Simulation summary

formula	symmetry	case	method	work function [eV]
Hf2IrTc (111) surface	Fm-3m, cubic	-	DFT (r2SCAN)	3.60
TcTiW (001) surface	Cmcm, orthorhombic	-	DFT (r2SCAN)	4.61
IrOTi3 (001) surface	Cmcm, orthorhombic	-	DFT (r2SCAN)	3.43
IrLaOP (102) surface	P4/nmm, tetragonal	-	DFT (r2SCAN)	3.59
WGe2	Pnma	(113) surface	DFT (r2SCAN)	4.54
Au2La5 (30-1) surface	C2/c, monoclinic	-	DFT (r2SCAN)	2.82
Hf4Ir3Mo (100) surface	I4/mmm, tetragonal	-	DFT (r2SCAN)	4.39
Sc5ZrN4	C2/m	(100) surface	DFT (r2SCAN)	2.63
Co7Al3	P4/mmm	(110) surface	DFT (r2SCAN)	4.85
Hf5MgN6 (131) surface	C2/m, monoclinic	-	DFT (r2SCAN)	1.94
Y4BiTe7	P-4m2	(110) surface	r²SCAN+rVV10	4.24
CTh2 (0001) surface	R-3m, rhombohedral	-	DFT (r2SCAN)	3.47
CaCu3Ga2 (30-31) surface	P6/mmm, hexagonal	-	DFT (r2SCAN)	3.69
AlFeHf (101) surface	Cmcm, orthorhombic	-	DFT (r2SCAN)	4.12
Au2Se2Te (110) surface	C2/m, monoclinic	-	r²SCAN+rVV10	4.82
S3SbSc4 (10-12) surface	P6_3/mmc, hexagonal	-	r²SCAN+rVV10	3.69
DyPt2Si2	P4/nmm	(103) surface	DFT (r2SCAN)	4.31
Fe2MnSi (110) surface	F-43m, cubic	-	DFT (r2SCAN)	4.49
Hg6Th (11-20) surface	R-3, rhombohedral	-	DFT (r2SCAN)	4.06
In2N3Ti5 (01-12) surface	R-3m, rhombohedral	-	DFT (r2SCAN)	3.66
Cu4STe5 (021) surface	Pmmn, orthorhombic	-	DFT (r2SCAN)	4.89
MoN4Zr4 (001) surface	I4/m, tetragonal	-	DFT (r2SCAN)	2.92
famatinite Cu3S4Sb (102) surface	-	-	DFT (r2SCAN)	5.38
La2Pd3Si (20-25) surface	R-3m, rhombohedral	-	DFT (r2SCAN)	2.86